- α-quartz silicon dioxide, interstitial C (Cᵢ), charge 0, C1 symmetry, local vibrational mode: the 2nd highest of 2, an asymmetric Si-C-Si stretch, in a phonon gap: HSE06 at r²SCAN's lattice (remark: its lab check passed, but had no case like this) wave number within the harmonic approximation 1034 cm-1